{"formula": "ordered Zr0.25Hf0.75Si", "sg": "Cmc2_1", "case": "Cmc21 ordered phase, 50% dissimilar pairs", "xc": "MACE-MPA-0 (machine-learned potential)", "energy relative to the Cmc21 order with 40% unlike pairs [meV/atom]": 0.165}